Calculated properties

1. 3R-MoSeS [R3m]: r²SCAN+rVV10 incompressibility 54 GPa
2. Mg2Pd4InSn [No. 166]: r²SCAN volume per atom 16.6 Å^3/atom
3. YRh2Ge [No. 194]: r²SCAN resistivity–mean free path product along the worst axis 68.5 ×10⁻¹⁶ Ω m²
4. MnRh6Pt [No. 123]: r²SCAN Fermi-level density of states g(EF) in the presence of SOC 1.24 per eV per atom, cohesive energy including spin-orbit coupling 5.11 eV per atom
5. YMnNiP2 [No. 119]: r²SCAN incompressibility 108 GPa
6. Ta2Ru3Rh3 [No. 47]: r²SCAN (remark: metallic, and in good metals electrons carry most of the heat) B/G 1.96, longitudinal acoustic velocity 5.92 km s⁻¹, transverse elastic wave velocity vt 3.27 km s⁻¹, average sound velocity 3.64 km s⁻¹, Debye temp. 445 K, minimum lattice contribution to the thermal conductivity 1.2 W/m-K
7. Sc3Pt4Ge4 [No. 71]: r²SCAN absorptive part of the interband relative permittivity at 0.5 eV 21, absorptive part of the interband relative permittivity at 0.75 eV 14, absorptive part of the interband relative permittivity at 1 eV 11, absorptive part of the interband relative permittivity at 1.25 eV 14, absorptive part of the interband relative permittivity at 1.5 eV 20, absorptive part of the interband relative permittivity at 2 eV 22
8. Sc3GaC [Pm-3m]: r²SCAN solar absorptance of an opaque sample 54 %, luminous transmittance T_lum for a 10 nm thin film 23 %, avg. Im ε_inter for λ from 800 to 2500 nm 17
9. Heusler Co2NbAl [No. 225]: r²SCAN density of electronic states at εF 0.20 per eV per atom
10. Ba2GaMoO6 [I4/mmm]: HSE06 maximum absolute site-projected moment within Mo spheres 0.50 μ_B
11. Mg3Au2Bi [No. 123]: r²SCAN unscreened Drude plasma energy 7.74 eV, minimum unscreened plasma energy over polarizations 6.28 eV, lowest plasmon frequency 10.74 eV, plasmonic figure of merit −ε′/ε″ at 633 nm 1.6, solar absorptance of an opaque sample 17 %, luminous transmittance T_lum for a 10 nm thin film 24 %
12. La4Pd5Cu2 [No. 10]: r²SCAN incompressibility 83 GPa